We ran DFT-PBE on a sheet of SnGeNBr and found that its EA is 4.46 eV.
We ran HSE06@PBE on the (110) surface of chalcopyrite ZnSnP2 (space group I-42d) (8.0 Å film) and found that its EA is 4.28 eV. Measurements on ZnSnP2 (chalcopyrite, I-42d) find an electron affinity of 4.25 eV.
When the (010) surface of InGa3As3Sb (space group Cm) (10.4 Å film) is calculated with WC, the EA is 4.22 eV.
We ran DFT-HSE06 on the zincblende SiGe (110) surface (hydrogen-terminated film, 9.9 Å thick) and found that its EA is 3.19 eV.
When the Hg2ZnTe3 (010) surface (space group Imm2) (20.0 Å thick film) is calculated with DFT-r2SCAN, the EA is 4.48 eV.
When a 2D sheet of CNH6F (space group R3m) (3 layers thick) is calculated with HSEsol (remark: doubtful), the EA is 6.95 eV.
We ran DFT-r2SCAN on the (100) surface of GeSiO4 (space group Cmmm) (6.1 Å film) and found that its EA is 4.46 eV.
When a 2D sheet of HfSnSeS3 is calculated with r2SCAN+D3(BJ), the EA is 6.19 eV.
We ran DFT-HSE06 on the brookite titanium dioxide (010) surface (space group Pbca) (13.9 Å thick film) and found that its EA is 5.04 eV. Experiment gives TiO2 (phase not stated) an electron affinity of 4.1 eV.
When the cobalt trifluoride (10-10) surface (space group R-3c) (7.4 Å thick film) is calculated with PBE+U (remark: not the ground state), the EA is 6.73 eV.
When a (0001) film of Al2O3 (about 9 Å thick) is calculated with AM05, the EA is 1.63 eV.
When the Sr2MgH6 (10-10) surface (space group P-3m1) (18.7 Å thick film) is calculated with r2SCAN+D4, the EA is 0.78 eV.
We ran HSE06@PBE on the (11-20) surface of SrCdZnAs2 (space group P3m1) (8.6 Å film) and found that its EA is 3.09 eV.
We ran revTPSS on a sheet of Ge8S2Te5Se (remark: doubtful) and found that its EA is 3.40 eV.
We ran DFT (LDA) on the (010) surface of CdHg2Zn2Te5 (space group Cm) (4.4 Å film) and found that its EA is 3.61 eV.
We ran DFT-PBE on the (11-20) surface of hexagonal WO3 (space group P6/mmm) (12.4 Å film) and found that its EA is 6.29 eV. As measured, WO3 (P21/c) has an electron affinity of 6.4 eV.
When the cubic gallium nitride (110) surface (9.5 Å thick film) is calculated with PBE0@PBE, the EA is 3.49 eV. Experimentally, GaN (wurtzite, P63mc) has an electron affinity of 4.1 eV (298 K).
When the (100) surface of HfO2 (space group Pca21) (7.9 Å film) is calculated with PBE0@PBE, the EA is 2.09 eV. When HfO2 (phase not stated) is measured, the electron affinity is 2.7 eV.
We ran DFT (LDA) on the chalcopyrite silver gallium selenide (110) surface (6.3 Å thick film) and found that its EA is 4.61 eV.
When the lithium orthotellurate (10-11) surface (space group R-3) (5.0 Å thick film) is calculated with DFT-PBEsol, the EA is 2.05 eV.
When the CdGa4As4Se (11-20) surface (space group R3m) (6.2 Å thick film) is calculated with DFT-PBE, the EA is 4.52 eV.
We ran rSCAN on a 2D sheet of 2H-WSSe (1L nanosheet) (remark: doubtful) and found that its EA is 3.37 eV.
When the (010) surface of Cd2SnO4 (space group Pbam) (14.9 Å film) is calculated with PBE+D3(BJ), the EA is 5.25 eV.
We ran DFT (LDA) on a 2D sheet of In2TeSe (space group R3m) (1L nanosheet) (remark: doubtful) and found that its EA is 4.81 eV.